First-principles data

We ran DFT (r2SCAN) on V₆BC₃ [Amm2, #38] and found that its density is 6.319 g/cm³, its mean distance to the nearest neighbour is 2.087 Å, its lattice constant a is 2.974 Å, its lattice constant b is 8.029 Å, its lattice constant c is 7.758 Å and its mean distance from the V site to its first shell of neighbours is 2.352 Å.